Re3Mn3In2C2 in #99 by DFT-PBEsol (remark: not the ground state) -> volume 13.0 Å³ per atom